Simulation summary

WGeSi(110) [I4mm], 13.9 Å film | DFT (PBE) | density of states within about 0.2 eV of the Fermi level 0.571 states/eV per atom
alpha-Ti [P63/mmc], (0001) surface, 7.0 Å film | DFT (PBE) | density of states within about 0.2 eV of the Fermi level 2.164 states/eV per atom
W2Ta(001) [Fmmm], 13.5 Å film | DFT (PBE) | density of states within about 0.2 eV of the Fermi level 0.624 states/eV per atom
TiMnSb2(11-20) [P-3m1], 4.0 Å film | DFT (PBE) | density of states within about 0.2 eV of the Fermi level 0.528 states/eV per atom | spin polarisation near the Fermi level -14.43 % | largest spin moment on one atom 3.778 μB
AgAl [R-3m], (10-11) surface, 7.7 Å film | PW91 (remark: doubtful) | density of states within about 0.2 eV of the Fermi level 0.356 states/eV per atom
Mo2Ti [P21/m] | DFT (PBE) | density of states within about 0.2 eV of the Fermi level 0.877 states/eV per atom
CuSnO2(100) [P4/nmm], 3.8 Å film | revPBE+D3(BJ) | density of states within about 0.2 eV of the Fermi level 0.215 states/eV per atom
CuCo [R-3m] | DFT-LDA | density of states within about 0.2 eV of the Fermi level 1.116 states/eV per atom | mean Fermi velocity 3.096 10⁵ m/s | spin polarisation near the Fermi level -61.51 % | largest spin moment on one atom 1.389 μB
FeHfGe [P-62m] | DFT-LDA | density of states within about 0.2 eV of the Fermi level 0.584 states/eV per atom
Ni, (10-10) film, about 9 Å thick, with Pt for the outermost Ni | revPBE | density of states within about 0.2 eV of the Fermi level 1.703 states/eV per atom | spin polarisation near the Fermi level -67.55 % | largest spin moment on one atom 0.748 μB
MnP-type nickel monosilicide(100) [Pnma], 12.8 Å film | DFT (PBEsol) | density of states within about 0.2 eV of the Fermi level 0.427 states/eV per atom
Re2TaTi [Fm-3m] | DFT (r2SCAN) | density of states within about 0.2 eV of the Fermi level 0.507 states/eV per atom | mean Fermi velocity 6.553 10⁵ m/s